* Zn2Al [P4/mmm], (106) face, slab: large: BEEF-vdW, on RPBE's structures (remark: relaxed again to a volume 8% larger than its try's) BEEF-vdW chlorine adsorption energy E_ads -1.26 eV, ΔE_OH* (BEEF-vdW) -0.93 eV, difference in adsorption energies (Cl minus OH) at the BEEF-vdW level -0.33 eV